1. amorphous In2O3, O atom (bonded to 4 In; 2.62 Å from the defect) at an O vacancy holding one H (charge +1; as H on metal; the missing O was bonded to 4 In; nearest metals In at 2.3 Å, In at 2.4 Å, In at 2.5 Å, In at 2.5 Å and In at 3.0 Å): r2SCAN (remark: such values missed their lab check; a learned potential made the glass) NQCC C_Q for ¹⁷O 2.41 MHz, quadrupole asymmetry parameter η 0.24
2. a-InGaZnO (In:Ga:Zn = 1:2:1), O atom (bonded to 1 In, 1 Ga and 1 Zn; 3.24 Å from the defect) at interstitial H (charge -1; as a hydroxyl; nearest metals Zn at 2.5 Å, Ga at 2.5 Å, Ga at 2.6 Å, Zn at 2.9 Å and Ga at 3.1 Å): HSE06 on r2SCAN geometries (remark: such values missed their lab check; a learned potential made the glass; it may ionize in a larger cell; metals trap two of the electrons, and in HSE06 such forms are almost never as stable as charge +1; includes a lasting rearrangement of the glass) NQCC C_Q for ¹⁷O 6.38 MHz
3. amorphous Ga-Zn oxide (Ga:Zn = 1:1), O atom (bonded to 2 Ga and 2 Zn; 2.67 Å from the defect) at interstitial H (charge -1; as H on metal; nearest metals Ga at 1.6 Å, Zn at 2.1 Å, Ga at 2.9 Å, Zn at 3.0 Å and Zn at 3.3 Å): HSE06 on r2SCAN geometries (remark: such values missed their lab check; a learned potential made the glass; usually not the lowest form at this charge; the sign means little, as η is near 1) NQCC C_Q for ¹⁷O -3.31 MHz
4. a-InGaZnO (In:Ga:Zn = 2:3:1), O atom (bonded to 2 In and 1 Ga at 1.85 to 2.16 Å), quenched structure 8, no defects: HSE06 on r2SCAN geometries (remark: such values missed their lab check; a learned potential made the glass) NQCC C_Q for ¹⁷O 5.04 MHz
5. amorphous Ga-Zn mixed oxide with a molar Ga-to-Zn ratio of 1:5, O atom (bonded to 2 Ga and 2 Zn at 1.86 to 2.30 Å), quenched structure 7, no defects: HSE06 on r2SCAN geometries (remark: such values missed their lab check; a learned potential made the glass) NQCC C_Q for ¹⁷O -3.63 MHz
6. amorphous In-Ga mixed oxide with a molar In-to-Ga ratio of 1:2, O atom (bonded to 1 In and 2 Ga at 1.83 to 2.16 Å), quenched structure 4, no defects: HSE06 on r2SCAN geometries (remark: such values missed their lab check; a learned potential made the glass) NQCC C_Q for ¹⁷O 5.15 MHz
7. amorphous In-Ga-Zn oxide (In:Ga:Zn = 1:3:2), O atom (bonded to 2 In, 1 Ga and 1 Zn; 3.42 Å from the defect) at interstitial H (charge -1; as a hydroxyl; nearest metals Ga at 2.3 Å, Zn at 2.4 Å, Zn at 2.7 Å, In at 2.8 Å and Ga at 2.8 Å): HSE06 on r2SCAN geometries (remark: such values missed their lab check; a learned potential made the glass; metals trap two of the electrons, and in HSE06 such forms are almost never as stable as charge +1; includes a lasting rearrangement of the glass) NQCC C_Q for ¹⁷O 3.21 MHz
8. amorphous Ga-Zn mixed oxide with a molar Ga-to-Zn ratio of 5:1, O atom (bonded to 2 Ga and 1 Zn; 3.70 Å from the defect) at interstitial H (charge +1; as a hydroxyl; nearest metals Ga at 2.4 Å, Ga at 2.5 Å, Ga at 2.9 Å, Ga at 3.1 Å and Zn at 3.3 Å): r2SCAN (remark: such values missed their lab check; a learned potential made the glass) NQCC C_Q for ¹⁷O 4.80 MHz, quadrupole asymmetry parameter η 0.80
9. Ga₂O₃ in the amorphous state, O atom (bonded to 3 Ga; 3.23 Å from the defect) at an O vacancy holding one H (charge -1; as H on metal; the missing O was bonded to 3 Ga; nearest metals Ga at 1.4 Å, Ga at 1.5 Å, Ga at 2.6 Å, Ga at 2.8 Å and Ga at 3.4 Å): LAK on r2SCAN geometries (remark: such values missed their lab check; a learned potential made the glass; the structure isn't a minimum in HSE06; metals trap two of the electrons) NQCC C_Q for ¹⁷O 4.95 MHz
10. amorphous In-Zn mixed oxide with a molar In-to-Zn ratio of 2:1, O atom (bonded to 3 In; to 4 In without the defect; 2.74 Å from the defect) at an O vacancy (charge 0; the missing O was bonded to 3 In; nearest metals In at 1.3 Å, In at 1.7 Å, In at 3.4 Å, Zn at 3.5 Å and In at 3.5 Å): r2SCAN (remark: such values missed their lab check; a learned potential made the glass; the structure isn't a minimum in HSE06; it may ionize in a larger cell; includes a lasting rearrangement of the glass) NQCC C_Q for ¹⁷O 4.93 MHz, quadrupole asymmetry parameter η 0.32
11. amorphous In-Ga mixed oxide with a molar In-to-Ga ratio of 1:1, O atom (bonded to 2 In and 1 Ga; 3.73 Å from the defect) at interstitial H (charge +1; as a hydroxyl; nearest metals Ga at 2.4 Å, Ga at 2.5 Å, Ga at 2.5 Å, Ga at 2.6 Å and In at 3.2 Å): HSE06 on r2SCAN geometries (remark: such values missed their lab check; a learned potential made the glass) NQCC C_Q for ¹⁷O 5.79 MHz
12. amorphous In-Ga mixed oxide with a molar In-to-Ga ratio of 1:5, O atom (bonded to 1 In and 2 Ga at 1.83 to 2.14 Å) (the lower in coupling of 2 such), quenched structure 5, no defects: HSE06 on r2SCAN geometries (remark: such values missed their lab check; a learned potential made the glass) NQCC C_Q for ¹⁷O 4.30 MHz
13. amorphous In-Zn mixed oxide with a molar In-to-Zn ratio of 1:2, O atom (bonded to 3 In and 1 Zn; 3.41 Å from the defect) at an O vacancy (charge +2; the missing O was bonded to 2 In and 2 Zn; nearest metals Zn at 2.2 Å, Zn at 2.7 Å, In at 2.8 Å, In at 3.0 Å and Zn at 3.1 Å): r2SCAN (remark: such values missed their lab check; a learned potential made the glass) NQCC C_Q for ¹⁷O 2.22 MHz, quadrupole asymmetry parameter η 0.64
14. amorphous In-Zn oxide (In:Zn = 1:5), O atom (bonded to 2 In and 2 Zn; 3.22 Å from the defect) at an O vacancy holding one H (charge +1; as H on metal; the missing O was bonded to 4 Zn; nearest metals Zn at 1.9 Å, Zn at 2.0 Å, Zn at 2.1 Å, Zn at 2.1 Å and Zn at 3.5 Å): HSE06 on r2SCAN geometries (remark: such values missed their lab check; a learned potential made the glass) NQCC C_Q for ¹⁷O 2.90 MHz
15. amorphous In-Zn mixed oxide with a molar In-to-Zn ratio of 1:3, O atom (bonded to 3 Zn at 1.87 to 1.90 Å), quenched structure 6, no defects: HSE06 on r2SCAN geometries (remark: such values missed their lab check; a learned potential made the glass) NQCC C_Q for ¹⁷O 4.34 MHz
16. amorphous In-Ga mixed oxide with a molar In-to-Ga ratio of 2:1, O atom (bonded to 3 In and 1 Ga; 3.74 Å from the defect) at an O vacancy (charge +2; the missing O was bonded to 1 In and 2 Ga; nearest metals Ga at 2.6 Å, In at 2.7 Å, In at 2.9 Å, Ga at 2.9 Å and Ga at 3.5 Å): r2SCAN (remark: such values missed their lab check; a learned potential made the glass; includes a lasting rearrangement of the glass) NQCC C_Q for ¹⁷O 1.96 MHz, quadrupole asymmetry parameter η 0.85